{"formula": "clean InP(110)", "case": "reaction CBr4(g) → CBr3* + Br* (dissociative adsorption; CBr3 goes to the P atom and Br to the In atom) at two top atoms that face each other across a trough (bare In and bare P), 1.47 nm² cell", "xc": "RPBE//r2SCAN+rVV10", "remark": "r2SCAN+rVV10 missed its lab check on barriers; its electronic state is in doubt; other bonds change too", "reverse barrier [eV]": 1.54}